Relaxed structures from a DFT study of an In vacancy near the interface of Al2O3 on In0.5Ga0.5As(110)

They can include metastable forms and reference structures, such as a clean host or a free molecule. Learned potentials proposed many of the starting structures, and made any amorphous part.

A periodic cell (Al60As54Ga30H4In23O90, charge +2, net moment 1 μB), relaxed in r2SCAN:
261
Lattice="11.849 0 0 0 12.4576 0 0.4713 -0.3127 30.4117" pbc="T T T"
As 1.595 8.122 0.175
As 7.333 8.222 0.222
As 1.621 12.304 0.3
As 7.793 4.146 0.442
Ga 3.02 6.064 0.477
Ga 9.102 1.909 0.659
Ga 2.778 1.975 0.718
Ga 8.904 6.427 0.682
Ga 8.954 10.024 0.734
Ga 2.743 10.173 0.753
As 7.78 12.256 0.803
H 8.591 12.3 2.083
In 0.248 4.104 2.212
In 0.284 8.179 2.447
As 4.53 1.93 2.465
In 6.098 4.041 2.499
In 0.18 12.331 2.493
As 10.459 6.157 2.569
In 6.246 8.333 2.585
As 4.347 10.129 2.641
As 10.517 2.023 2.655
As 10.459 10.205 2.659
In 5.906 12.224 2.683
As 3.978 5.68 2.762
As 2.213 4.359 4.077
As 1.728 0.059 4.626
Ga 3.217 2.075 4.562
As 7.656 4.047 4.61
Ga 9.133 6.028 4.701
As 7.72 8.139 4.726
As 1.64 8.382 4.699
Ga 9.03 10.281 4.69
Ga 3.036 10.409 4.744
As 7.631 12.358 4.678
Ga 9.068 1.983 4.755
Ga 3.108 6.484 4.963
In 11.929 0.134 6.693
As 4.441 2.072 6.718
As 10.508 2.38 6.709
In 6.083 4.111 6.711
As 4.469 10.371 6.735
As 10.402 10.389 6.733
In 6.06 -0.006 6.772
As 10.488 5.941 6.78
In 11.882 8.172 6.766
In 6.071 8.282 6.776
As 4.502 6.213 6.897
As 1.505 4.164 8.435
Ga 9.087 2.047 8.708
As 1.702 0.001 8.754
As 7.669 -0.006 8.822
Ga 2.968 2.148 8.753
As 7.631 4.087 8.828
Ga 9.051 6.112 8.795
As 1.703 8.26 8.78
As 7.712 8.257 8.797
Ga 3.048 10.339 8.754
Ga 9.023 10.362 8.777
Ga 2.969 6.089 8.854
In 0.207 4.097 10.713
In 11.965 -0.008 10.845
As 4.379 2.058 10.84
As 4.433 6.165 10.842
In 6.047 8.218 10.839
As 4.473 10.338 10.763
As 10.367 10.359 10.836
In 6.01 -0.002 10.851
As 10.367 2.073 10.873
In 6.031 4.084 10.902
As 10.376 6.148 10.894
In 11.946 8.248 10.852
Ga 3.133 10.287 12.826
Ga 8.894 10.339 12.813
As 1.76 -0.094 12.895
As 1.717 4.082 12.9
Ga 3.108 6.136 12.9
As 1.745 8.227 12.888
As 7.606 8.221 12.941
As 7.571 -0.008 12.966
Ga 3.09 2.015 12.97
Ga 8.979 2.034 12.95
As 7.593 4.104 13.023
Ga 8.997 6.15 12.956
In 11.878 -0.142 14.847
As 10.27 10.273 14.808
In 11.945 8.285 14.924
As 4.504 10.315 14.862
As 10.443 1.999 15.004
In 12.036 4.084 15.028
As 4.389 6.143 15.002
As 10.412 6.146 15.002
In 6.013 8.186 15.036
As 4.407 2.023 15.131
In 6.065 -0.044 15.153
In 6.024 4.058 15.151
Ga 2.62 6.469 16.694
Ga 2.965 10.305 16.746
As 1.592 -0.067 16.926
Ga 8.953 10.096 16.871
Ga 2.776 2.067 17.02
As 7.946 3.764 17.043
As 7.916 -0.111 17.076
Ga 9.051 5.967 17.051
As 1.339 8.477 17.145
As 7.567 7.991 17.18
As 1.501 4.295 17.302
Ga 9.721 1.815 17.4
H 3.954 10.409 17.975
O 3.58 6.674 18.334
O 10.329 10.022 18.264
H 7.203 3.923 18.354
O 10.915 2.883 18.489
O 3.392 1.486 18.884
O 9.985 5.57 18.877
O 10.432 0.562 18.984
O 4.981 4.099 19.135
Al 11.393 4.514 19.156
Al 10.971 11.4 19.165
Al 2.107 0.174 19.289
Al 3.796 5.321 19.412
Al 3.869 7.885 19.58
Al 7.043 8.474 19.618
O 5.178 9.063 19.558
Al 9.748 9.138 19.713
O 8.043 9.919 19.651
O 0.77 11.226 19.725
O 8.769 7.701 19.881
Al 11.186 1.873 19.997
Al 4.022 2.713 19.984
O 6.264 11.643 19.969
O 2.771 4.115 20.231
O 3.192 11.31 20.222
O 1.107 1.387 20.282
Al 8.996 6.064 20.267
O 2.292 8.398 20.335
Al 4.866 10.664 20.288
O 5.939 2.321 20.392
Al 6.246 4.04 20.392
O 0.693 5.714 20.401
O 7.345 5.419 20.533
O 4.524 6.537 20.528
Al 1.872 10.141 20.52
O 11.291 8.582 20.643
O 10.066 10.79 20.735
Al 6.312 0.704 20.764
O 10.937 3.635 20.774
Al 8.118 11.218 20.769
Al 0.782 7.422 20.887
O 8.05 0.549 21.084
O 6.698 7.974 21.384
Al 1.661 4.632 21.508
Al 5.939 6.345 21.609
O 10.66 1.197 21.678
O 3.552 2.163 21.668
Al 1.863 1.804 21.813
O 5.446 4.518 21.916
O 9.817 5.958 21.885
Al 11.173 9.984 21.96
O 5.244 0.425 22.072
O 1.179 9.995 22.14
O 4.986 10.222 22.06
Al 9.001 1.426 22.233
Al 10.191 4.226 22.272
O 7.751 10.513 22.384
O 1.141 3.219 22.538
Al 6.446 9.281 22.537
O 8.728 3.158 22.616
O 2.626 5.463 22.718
O 0.564 7.097 22.697
O 1.411 0.511 22.964
Al 4.813 1.986 23.002
Al 10.625 7.174 23.012
Al 11.463 0.439 23.061
O 5.201 6.613 23.177
O 10.408 8.903 23.155
Al 4.746 11.615 23.224
Al 4.33 5.045 23.348
O 11.016 11.261 23.29
O 8.92 0.452 23.709
O 11.124 4.406 23.743
Al 1.952 9.674 23.701
O 2.882 8.194 23.817
O 6.436 1.97 23.895
Al 1.958 6.635 23.918
O 4.26 3.428 24.049
Al 7.938 11.401 23.959
O 4.079 0.738 24.15
Al 7.57 3.313 24.123
O 3.209 10.889 24.121
O 6.119 8.768 24.17
O 6.234 11.686 24.192
Al 0.46 3.013 24.325
O 11.167 1.578 24.368
Al 4.519 7.672 24.399
Al 2.34 0.58 24.491
O 10.13 6.745 24.637
Al 10.698 10.048 24.587
O 6.884 4.759 24.67
O 3.599 6.045 24.915
O 0.683 9.697 24.898
O 2.053 2.247 24.97
O 8.842 10.273 24.953
Al 9.49 1.292 25.229
Al 5.98 0.665 25.28
Al 11.231 5.355 25.283
O 8.802 2.931 25.355
O 0.905 6.417 25.395
Al 3.679 2.811 25.588
O 12.09 3.86 25.886
Al 6.546 8.537 25.886
O 2.062 -0.199 26.039
O 7.702 0.464 25.96
Al 3.321 11.016 25.952
O 7.51 7.034 26.062
O 4.811 8.207 26.119
Al 9.26 7.051 26.162
O 4.995 1.811 26.343
Al 6.832 5.335 26.3
O 4.912 11.486 26.326
O 10.756 10.319 26.363
Al 3.776 5.627 26.647
O 2.984 4.008 26.748
O 10.177 5.661 26.768
O 2.509 9.713 26.817
Al 0.64 9.955 26.758
Al 8.969 10.111 26.787
O 10.063 1.42 26.883
O 7.12 9.836 26.932
O 5.364 5.475 27.113
Al 1.18 6.835 27.146
Al 8.966 3.065 27.158
Al 1.32 3.684 27.299
O 9.431 8.382 27.305
O 2.897 6.976 27.448
O 7.717 4.328 27.492
Al 3.731 8.578 27.512
O 12.141 8.29 27.585
Al 7.909 0.349 27.728
Al 5.741 10.746 27.707
Al 1.748 0.327 27.795
O 0.923 1.965 27.794
O 0.482 11.467 27.949
O 0.723 5.301 27.964
O 9.068 11.474 27.987
Al 4.946 1.224 28.088
Al 11.072 1.86 28.236
O 6.269 -0.11 28.309
O 3.364 0.601 28.293
O 8.018 2.003 28.272
O 10.389 3.512 28.323
Al 10.837 5.218 28.353
O 4.715 9.593 28.503
Al 10.661 8.253 28.621
Al 10.716 11.484 28.795
Al 6.93 3.334 28.852
O 5.408 2.584 29.038
O 10.48 6.609 29.367
O 10.698 0.717 29.51
O 10.573 9.805 29.503
H 4.78 5.839 30.001
As 2.122 3.705 30.386

A periodic cell (Al60As54Ga30H4In23O90, charge +3), relaxed in r2SCAN:
261
Lattice="11.849 0 0 0 12.4576 0 0.4713 -0.3127 30.4117" pbc="T T T"
As 1.658 8.208 0.242
As 7.357 8.25 0.237
As 7.802 4.136 0.445
As 1.647 12.413 0.368
Ga 3.084 6.16 0.617
Ga 9.085 1.916 0.681
As 1.582 4.144 0.655
Ga 8.897 6.428 0.68
Ga 8.931 10.041 0.747
Ga 2.755 10.275 0.861
As 7.729 12.298 0.855
Ga 2.723 2.039 1.043
H 8.537 12.303 2.138
In 6.117 4.151 2.513
In 0.283 8.203 2.47
In 6.061 8.178 2.525
As 10.405 6.225 2.634
In 0.185 12.36 2.551
As 10.44 1.983 2.744
As 4.416 6.14 2.706
As 10.468 10.242 2.656
As 4.424 10.256 2.667
As 4.438 2.129 2.769
In 0.113 4.109 2.816
In 5.851 12.407 2.765
As 7.671 4.077 4.622
As 7.674 8.243 4.625
As 1.729 -0.041 4.7
Ga 9.041 6.138 4.698
As 1.738 8.196 4.665
Ga 3.045 10.289 4.711
Ga 9.036 10.294 4.669
As 7.634 12.372 4.718
Ga 9.039 1.982 4.817
Ga 3.11 6.103 4.805
Ga 3.059 2.07 4.854
As 1.624 4.124 5.286
In 11.893 0.091 6.702
In 6.111 4.109 6.715
As 10.434 5.998 6.719
In 11.914 8.166 6.673
In 6.109 8.295 6.693
As 4.446 10.325 6.735
As 10.395 10.362 6.723
As 4.552 2.007 6.793
As 10.496 2.355 6.758
As 4.567 6.22 6.758
In 6.075 12.348 6.79
As 1.671 4.118 8.23
As 1.704 -0.023 8.74
Ga 9.05 2.009 8.714
Ga 3.061 2.063 8.732
Ga 3.072 6.143 8.683
As 1.7 8.235 8.726
Ga 3.032 10.316 8.742
As 7.683 -0.057 8.835
As 7.653 4.075 8.823
Ga 9.041 6.121 8.75
As 7.691 8.243 8.762
Ga 9.033 10.317 8.774
In 11.962 4.071 10.564
As 4.461 10.312 10.746
In 11.987 -0.055 10.836
In 5.989 -0.027 10.841
As 10.37 2.006 10.832
As 4.394 2.052 10.839
As 4.41 6.137 10.77
As 10.378 6.152 10.835
In 6.034 8.198 10.795
In 11.979 8.222 10.82
As 10.39 10.318 10.827
In 6.044 4.081 10.879
As 1.706 4.059 12.754
Ga 3.097 6.107 12.845
Ga 3.145 10.271 12.819
Ga 8.896 10.296 12.796
As 1.772 -0.112 12.885
As 7.601 -0.036 12.911
Ga 8.996 2.019 12.936
Ga 9.016 6.12 12.931
As 1.749 8.217 12.869
As 7.607 8.177 12.895
Ga 3.094 1.998 12.952
As 7.607 4.081 12.993
As 4.553 10.307 14.821
As 10.253 10.273 14.802
In 11.887 12.294 14.84
In 12.045 4.074 14.942
As 4.394 6.112 14.943
In 11.937 8.28 14.917
As 10.464 1.985 14.962
As 10.418 6.137 14.981
In 6.024 8.153 15.003
In 6.121 -0.054 15.139
As 4.426 1.999 15.098
In 6.04 4.034 15.126
Ga 2.642 6.431 16.663
Ga 3.018 10.312 16.712
As 1.623 -0.085 16.893
Ga 8.931 10.075 16.89
Ga 2.792 2.052 17
As 7.955 3.735 17.01
Ga 9.049 5.941 17.037
As 7.934 -0.131 17.061
As 1.402 8.475 17.088
As 1.501 4.271 17.232
As 7.558 7.965 17.16
Ga 9.73 1.771 17.381
H 4.007 10.427 17.933
H 7.192 3.888 18.308
O 3.582 6.646 18.312
O 10.324 9.994 18.257
O 10.924 2.859 18.463
O 3.386 1.472 18.864
O 9.974 5.552 18.852
O 10.436 0.539 18.961
O 4.987 4.079 19.127
Al 11.377 4.493 19.145
Al 10.961 11.374 19.166
Al 2.103 0.151 19.273
Al 3.806 5.303 19.404
O 5.167 9.046 19.545
Al 3.858 7.866 19.562
Al 7.032 8.46 19.614
O 8.039 9.901 19.645
Al 9.74 9.117 19.713
O 0.769 11.203 19.698
O 8.755 7.681 19.849
Al 11.178 1.853 19.984
Al 4.019 2.695 19.972
O 6.261 11.621 19.978
O 2.764 4.101 20.203
Al 8.984 6.047 20.248
O 3.187 11.284 20.201
O 1.102 1.363 20.263
O 2.275 8.375 20.312
Al 4.861 10.644 20.293
O 5.933 2.301 20.39
Al 6.241 4.02 20.398
O 0.678 5.689 20.378
O 7.338 5.4 20.515
O 4.517 6.526 20.515
Al 1.864 10.12 20.512
O 11.28 8.559 20.637
O 10.064 10.771 20.728
Al 6.304 0.685 20.773
O 10.905 3.615 20.75
Al 8.103 11.201 20.767
Al 0.769 7.397 20.882
O 8.044 0.531 21.084
O 6.693 7.961 21.376
Al 1.661 4.618 21.491
Al 5.93 6.334 21.603
O 10.651 1.176 21.662
O 3.545 2.154 21.655
Al 1.858 1.786 21.794
O 5.438 4.511 21.909
O 9.803 5.95 21.864
Al 11.168 9.965 21.963
O 5.224 0.407 22.071
O 1.176 9.979 22.133
O 4.978 10.204 22.062
Al 8.995 1.411 22.232
Al 10.168 4.216 22.25
O 7.747 10.494 22.383
O 1.128 3.204 22.507
Al 6.44 9.264 22.539
O 8.716 3.143 22.609
O 2.618 5.449 22.706
O 0.551 7.072 22.687
Al 11.454 0.424 23.05
O 1.402 0.507 22.956
Al 4.804 1.97 23.001
Al 10.61 7.159 23.004
O 5.189 6.606 23.168
O 10.405 8.888 23.157
Al 4.736 11.599 23.232
Al 4.322 5.036 23.345
O 11.017 11.246 23.287
O 8.919 0.439 23.71
O 11.116 4.412 23.707
Al 1.946 9.665 23.705
O 2.871 8.181 23.811
O 6.426 1.955 23.895
Al 1.95 6.62 23.914
O 4.252 3.417 24.038
Al 7.937 11.387 23.958
Al 7.562 3.296 24.125
O 3.203 10.878 24.127
O 4.059 0.735 24.151
O 6.116 8.753 24.172
O 6.233 11.679 24.186
O 11.158 1.572 24.348
Al 0.438 3.009 24.281
Al 4.511 7.663 24.396
Al 2.32 0.589 24.488
O 10.105 6.73 24.629
Al 10.699 10.039 24.594
O 6.883 4.749 24.665
O 3.588 6.032 24.909
O 0.676 9.678 24.902
O 2.034 2.259 24.974
O 8.849 10.268 24.956
Al 9.489 1.28 25.235
Al 5.973 0.643 25.295
Al 11.207 5.355 25.26
O 8.8 2.919 25.353
O 0.893 6.397 25.395
Al 3.685 2.802 25.582
O 12.039 3.846 25.843
Al 6.539 8.526 25.892
O 2.036 -0.192 26.031
O 7.704 0.455 25.966
Al 3.312 11.032 25.961
O 7.509 7.026 26.07
O 4.803 8.192 26.116
Al 9.259 7.051 26.172
O 4.988 1.803 26.35
Al 6.831 5.326 26.295
O 4.915 11.492 26.311
O 10.762 10.328 26.374
Al 3.772 5.625 26.646
O 2.979 4.001 26.738
O 10.206 5.679 26.779
O 2.503 9.722 26.82
Al 0.64 9.949 26.769
Al 8.968 10.113 26.792
O 10.091 1.427 26.882
O 7.118 9.836 26.924
O 5.36 5.457 27.102
Al 8.97 3.058 27.157
Al 1.298 3.67 27.189
Al 1.168 6.81 27.151
O 9.434 8.386 27.308
O 2.885 6.972 27.442
O 7.721 4.322 27.488
Al 3.722 8.576 27.507
O 12.142 8.276 27.604
Al 7.895 0.342 27.737
Al 5.736 10.744 27.7
Al 1.739 0.344 27.788
O 0.939 2.014 27.852
O 0.752 5.242 27.972
O 0.489 11.482 27.977
O 9.065 11.478 27.996
Al 4.929 1.222 28.106
O 6.257 -0.113 28.313
O 3.357 0.561 28.273
Al 11.069 1.87 28.26
O 8.025 1.996 28.272
O 10.38 3.516 28.331
Al 10.855 5.211 28.364
O 4.714 9.589 28.486
Al 10.652 8.257 28.637
Al 6.932 3.326 28.847
Al 10.712 11.493 28.803
O 5.408 2.588 29.039
O 10.509 6.604 29.38
O 10.691 0.725 29.533
O 10.571 9.819 29.515
H 4.567 5.719 29.843

A periodic cell (Al60As54Ga30H4In23O90, charge +3), relaxed in r2SCAN:
261
Lattice="11.849 0 0 0 12.4576 0 0.4713 -0.3127 30.4117" pbc="T T T"
As 1.66 4.148 0.204
As 1.658 8.231 0.162
As 7.301 8.254 0.174
As 1.672 12.434 0.282
As 7.782 4.14 0.415
Ga 3.104 6.198 0.506
Ga 9.04 1.893 0.581
Ga 8.856 6.454 0.606
Ga 8.887 10.03 0.691
Ga 2.783 10.296 0.759
As 7.69 12.291 0.797
Ga 2.771 2.101 0.856
H 8.524 12.303 2.061
In 0.166 4.129 2.341
In 0.272 8.235 2.371
In 0.183 12.344 2.43
In 6.094 4.169 2.461
As 10.431 6.218 2.493
In 6.058 8.188 2.482
As 10.486 2.011 2.56
As 4.399 6.149 2.637
As 10.44 10.248 2.591
As 4.449 10.267 2.584
In 5.842 -0.018 2.706
As 4.413 2.15 2.687
Ga 9.076 6.141 4.548
Ga 9.039 2.064 4.557
As 7.661 4.109 4.582
As 7.709 8.223 4.569
As 1.751 8.251 4.567
Ga 3.121 10.312 4.643
Ga 9.039 10.32 4.618
As 1.743 12.377 4.581
As 7.665 -0.028 4.653
Ga 2.99 2.049 4.726
As 1.528 4.12 4.709
Ga 3.051 6.168 4.685
In 0.175 -0.025 6.637
As 10.483 2.152 6.629
As 10.485 6.045 6.636
In 0.162 8.232 6.607
In 6.135 8.256 6.646
In 6.113 -0.049 6.742
As 4.47 2.055 6.742
In 6.139 4.098 6.717
As 4.504 6.156 6.692
As 4.518 10.327 6.681
As 10.416 10.337 6.683
As 0.183 4.102 6.834
As 7.748 8.222 8.723
As 1.7 8.319 8.748
Ga 3.17 10.325 8.734
As 7.74 -0.021 8.788
Ga 9.111 2.059 8.753
As 7.722 4.093 8.789
Ga 9.107 6.136 8.755
Ga 3.432 6.655 8.778
Ga 9.077 10.332 8.75
As 1.714 12.343 8.776
Ga 3.424 1.569 8.854
As 4.523 6.149 10.848
In 6.162 8.238 10.829
As 4.561 10.322 10.754
As 10.397 10.329 10.825
In 0.189 -0.083 10.923
In 6.146 -0.043 10.892
As 4.502 2.035 10.947
As 10.384 1.958 10.875
In 6.152 4.084 10.878
As 10.412 6.22 10.865
In 0.189 8.286 10.91
In 11.779 4.076 11.25
Ga 3.245 10.321 12.846
As 1.865 4.088 12.943
Ga 3.15 6.222 12.908
As 1.808 8.283 12.931
Ga 8.964 10.347 12.852
As 1.805 -0.12 12.957
As 7.627 -0.027 13.023
Ga 9.001 2.015 13.014
As 7.646 4.105 13.017
Ga 9.022 6.174 12.99
As 7.656 8.23 12.957
Ga 3.15 1.947 13.073
In 11.876 -0.131 14.904
As 10.283 10.283 14.863
As 4.624 10.384 14.854
As 10.481 2.032 14.99
As 4.421 6.157 14.989
As 10.464 6.166 14.999
In 11.964 8.327 14.966
In 12.064 4.087 15.054
In 6.04 8.21 15.059
As 4.489 2.003 15.172
In 6.052 4.083 15.159
In 6.251 -0.01 15.323
Ga 2.636 6.458 16.7
Ga 3.066 10.331 16.724
As 1.656 -0.082 16.91
Ga 8.914 10.255 16.934
Ga 2.815 2.049 17.041
As 7.958 3.817 16.991
Ga 9.033 6.015 17.035
As 1.429 8.51 17.139
As 7.59 8.059 17.17
As 1.522 4.271 17.307
As 7.821 -0.027 17.43
Ga 9.659 1.72 17.374
H 4.06 10.468 17.938
H 7.146 4.006 18.254
O 3.591 6.631 18.336
O 10.32 9.993 18.279
O 10.862 2.839 18.456
O 3.391 1.455 18.893
O 9.97 5.553 18.85
O 10.472 0.508 18.99
O 4.989 4.057 19.147
Al 11.344 4.462 19.136
Al 10.958 11.35 19.21
Al 2.094 0.134 19.295
Al 3.81 5.282 19.422
Al 3.847 7.842 19.596
Al 7.02 8.442 19.628
O 5.149 9.021 19.571
Al 9.723 9.099 19.719
O 8.033 9.872 19.677
O 0.773 11.186 19.712
O 8.739 7.656 19.854
Al 11.166 1.834 19.978
Al 4.017 2.679 20
O 6.248 11.561 20.064
O 2.766 4.087 20.222
O 3.178 11.261 20.225
O 1.097 1.358 20.27
Al 8.98 6.027 20.253
O 2.266 8.353 20.339
Al 4.838 10.606 20.335
O 5.917 2.285 20.431
Al 6.238 4 20.424
O 0.673 5.675 20.393
O 7.337 5.376 20.533
O 4.513 6.501 20.54
Al 1.854 10.099 20.53
O 10.897 3.6 20.747
O 11.261 8.537 20.654
Al 6.288 0.66 20.782
O 10.053 10.752 20.754
Al 8.07 11.187 20.775
Al 0.754 7.378 20.892
O 8.025 0.515 21.104
O 6.686 7.942 21.396
Al 1.652 4.606 21.498
Al 5.927 6.316 21.625
O 10.645 1.172 21.675
O 3.527 2.144 21.677
Al 1.84 1.777 21.805
O 5.436 4.497 21.933
O 9.8 5.931 21.868
Al 11.149 9.948 21.979
O 5.198 0.391 22.084
O 1.156 9.962 22.147
O 4.949 10.168 22.102
Al 8.986 1.398 22.233
Al 10.166 4.197 22.252
O 7.732 10.475 22.401
O 1.114 3.195 22.519
O 8.707 3.132 22.61
Al 6.429 9.244 22.558
O 2.608 5.437 22.716
O 0.539 7.062 22.699
O 1.391 0.491 22.963
Al 4.79 1.959 23.006
Al 10.597 7.146 23.004
Al 11.442 0.41 23.059
O 5.175 6.595 23.186
O 10.389 8.874 23.176
Al 4.722 11.583 23.245
O 11.003 11.233 23.304
Al 4.309 5.024 23.358
O 8.906 0.427 23.714
O 11.101 4.384 23.72
Al 1.927 9.654 23.714
O 2.855 8.173 23.83
O 6.416 1.948 23.892
Al 1.934 6.61 23.915
Al 7.92 11.377 23.961
Al 7.553 3.29 24.116
O 4.241 3.405 24.051
O 3.175 10.879 24.135
O 4.059 0.727 24.176
O 6.099 8.738 24.192
O 6.217 11.668 24.201
Al 0.432 2.991 24.297
O 11.148 1.555 24.361
Al 4.494 7.652 24.411
Al 2.314 0.564 24.493
O 10.088 6.707 24.624
Al 10.679 10.029 24.606
O 6.869 4.739 24.663
O 3.573 6.021 24.92
O 0.658 9.67 24.915
O 2.024 2.235 24.976
O 8.828 10.259 24.965
Al 9.477 1.273 25.226
Al 5.964 0.654 25.278
Al 11.194 5.333 25.261
O 8.784 2.911 25.351
O 0.874 6.386 25.391
Al 3.667 2.783 25.588
O 12.039 3.832 25.859
Al 6.518 8.508 25.907
O 2.019 -0.212 26.039
O 7.681 0.453 25.964
Al 3.291 11.011 25.968
O 7.483 7.006 26.075
O 4.784 8.178 26.139
Al 9.233 7.026 26.154
Al 6.807 5.309 26.292
O 4.889 11.46 26.329
O 4.992 1.802 26.356
O 10.739 10.316 26.39
O 2.965 3.983 26.747
Al 3.755 5.607 26.651
O 10.164 5.646 26.765
O 2.485 9.703 26.832
Al 0.625 9.938 26.768
Al 8.94 10.094 26.79
O 10.056 1.408 26.88
O 7.095 9.813 26.944
O 5.341 5.429 27.112
Al 1.153 6.806 27.137
Al 8.944 3.043 27.153
Al 1.29 3.663 27.227
O 9.41 8.363 27.289
O 2.868 6.954 27.449
O 7.694 4.303 27.487
Al 3.701 8.561 27.528
O 12.121 8.265 27.591
Al 7.873 0.331 27.727
Al 5.713 10.725 27.712
Al 1.726 0.326 27.793
O 0.916 1.983 27.83
O 0.716 5.255 27.957
O 0.472 11.463 27.97
O 9.034 11.463 27.988
Al 4.925 1.205 28.096
Al 11.056 1.856 28.234
O 6.242 -0.13 28.32
O 3.348 0.567 28.261
O 7.996 1.983 28.275
O 10.36 3.498 28.329
Al 10.828 5.196 28.342
O 4.686 9.58 28.52
Al 10.631 8.245 28.607
Al 6.897 3.316 28.837
Al 10.688 11.474 28.759
O 5.384 2.557 29.068
O 10.476 6.594 29.355
O 10.664 0.707 29.503
O 10.542 9.804 29.49
H 4.697 5.866 29.826
